Calculated properties

formula; system; functional; nearest surface Si distance from adsorbate Cl [Å]; longest Nb-Cl bond length in the adsorbate [Å]
NbCl5 adsorbed on Si-terminated NbSi2(10-12) precovered with 5.2 I per nm²; 1.53 nm² cell; rev-vdW-DF2; 2.45; 2.53